Computed values

When dissolved Ca in RhAl [Pm-3m] (rich limits set by the pure elements or spontaneous vacancies, ignoring other compounds) is calculated with optB86b-vdW on r2SCAN geometries (remark: the same calculation in r2SCAN missed its lab check; may not be converged with the cell's size; this route is in doubt), the equilibrium activation energy of diffusion by Rh vacancies, from its most stable site (Rh-rich) is 8.88 eV and the equilibrium activation energy of diffusion by Rh vacancies, from its most stable site (Al-rich) is 3.68 eV.